Task: estimate the r²SCAN result for a Co_Zr center in cubic ZrN (remark: not checked against measurements).
Answer: isotropic principal value of the elastic dipole (positive if it expands the crystal) -5.6 eV

Q: What does RPBE//r²SCAN+rVV10 give for the reaction C2H5* → H* + C2H4(g) (β-hydride elimination; the group's β H atom goes to a surface N atom that is three or more bonds from its site) at two bonded surface atoms (In-C2H5 and N-H) on otherwise adsorbate-free InN(10-10) surface (A = 1.61 nm² per surface cell) (remark: not checked against measurements)?
A: The activation barrier is 1.04 eV and the reverse barrier (from the adsorbed products) is 1.05 eV.

Task: estimate the HSE06+rVV10 on r²SCAN+rVV10 geometries result for one In atom on unsupported 1H-MoS2 monolayer at 6% biaxial tensile strain with a closest pair of S vacancies split between the two faces (adsorption geometry, 79-atom sheet under periodic boundary conditions).
Answer: highest filled level relative to the vacuum (on the atom's side) -5.99 eV and lowest empty level relative to the vacuum (on the atom's side) -5.49 eV

Task: estimate the r²SCAN with a full core hole result for an O atom (neighbours In at 2.11 Å (which has 5 O), In at 2.17 Å (6 O), In at 2.26 Å (5 O), Zn at 2.27 Å (5 O)) in amorphous In-Zn oxide (In:Zn = 2:1) (defect-free, quenched sample 5, 1 eV broadening, energy scale calibrated to ZnO's measured peak) (remark: not checked against measurements; a learned potential made the glass).
Answer: peak cross-section of the O K-edge absorption (1st of 2 peaks) 0.98 Mb and peak cross-section of the O K-edge absorption (2nd of 2 peaks) 0.84 Mb

Task: estimate the HSE06 ΔSCF on r²SCAN+rVV10 geometries result for an S atom (in HNiS; bonded to H and Ni; accepting an H bond from O) of the adsorbed product of the step O-Ni(C5H5)* + H2S → O-Ni(SH)* + CpH (earlier: NiCp2 binds at O-H and loses Cp as CpH) on α-cristobalite SiO2(101) with 4.9 single silanols per nm² (coverage 0.61 per nm²) (remark: its lab check passed, but had no case like this; the product may have lower forms).
Answer: core-level S 2p3/2 binding energy (from the vacuum level of the adsorbate-free surface, calibrated to one measured line) 168.57 eV

Q: What does ωB97M-V//r²SCAN+rVV10 give for CH4/H2S-precovered zinc-blende ZnS(110) (one H2S per top Zn, 33% split into SH and H) (molecularly adsorbed at 0.82 per nm²) (remark: not checked against measurements)?
A: The adsorption energy (negative if bound) is -0.20 eV.

Task: estimate the r²SCAN result for Y_Hf-C_O in ferroelectric orthorhombic HfO2 (most favourable atomic arrangement for each defect charge) (remark: its two charges lie on unlike sites or axes; not checked against measurements).
Answer: transition level above valence band (0/-1) 2.57 eV, pressure coefficient of the transition level's height above the valence band (0/-1) 8 meV/GPa and pressure coefficient of the transition level's depth below the conduction band (0/-1) 3 meV/GPa

Q: What does RPBE give for Nb diffusion along the Ir(111)/Ti-terminated TiN(111) coincidence interface (16:13 surface unit cells, twist angle 13.9°, in-plane strain in TiN of 0.8% and 0.8%) (remark: the same calculation in r2SCAN missed its lab check; an idealized interface; metastable, as the host can rebuild around the defect)?
A: The migration barrier of the pair of substitutional Nb and a vacancy on Ir sites (along [-101]) is 2.69 eV and the migration barrier of the pair of substitutional Nb and a vacancy on Ir sites (along [1-21]) is 2.69 eV.

Task: estimate the r²SCAN+rVV10 result for the reaction Si-C + HBr → Si-Br + H-C of one molecule with one Si-C bond in hydrogenated amorphous silicon carbide (a-SiC:H, 42 at.% H, Si40C44H60 cell) (silicon–carbon bond of 1.92 Å taken as representative, attacked silicon with 4 C neighbours, leaving carbon bonded to 2 H and 2 Si at 103°, 109° and 120° to the bond, with the molecule nearby before it reacts) (remark: the glass is a bond-switching model).
Answer: distance from the attacked Si to the leaving C 1.96 Å, distance from the attacked Si to the molecule's Br 3.57 Å, distance from the molecule's Br to the transferred H 1.44 Å and distance from the leaving C to the transferred H 1.86 Å

Task: estimate the HISS result for H_i point defect near the interface of a-ZrO2 on a-Al2O3 (z = 0.3 Å into a-Al2O3 (z = 0 at interface 2), nearest bonded atoms 1 O at q = +1 and 2 Zr at q = -1, ε_F = ε_VBM of a-ZrO2, μ set by molecular H2) (remark: one site in one model; its depth differs with its charge; not checked against measurements).
Answer: formation energy (charge +1) -3.64 eV

Q: What does PBEsol on rescaled r²SCAN geometries give for decohesion at a (100) layer of cadmium atoms substituting for molybdenum in Mo in Im-3m (2.52 Cd atoms/nm² (1 per 4 primitive surface cells), charge-neutral supercell, cleaved between atomic layers 1.58 Å apart) (remark: the same calculation in r2SCAN missed its lab check; may be of another magnetic state)?
A: The change in the relaxed work of separation per Cd atom (its segregation energy from the crystal to the new surface, negative if it embrittles) is -3.10 eV and the relative change in the relaxed work of separation (from the pure crystal's) is -17.9 %.

Q: What does PBEsol on r²SCAN geometries give for Co on Re's site at the I2 stacking fault on (0001) in Re in P63/mmc (remark: not checked against measurements)?
A: The segregation energy (on the site nearest the fault plane, negative if bound) is 0.134 eV and the segregation energy (on the lowest site near the fault, negative if bound) is 0.001 eV.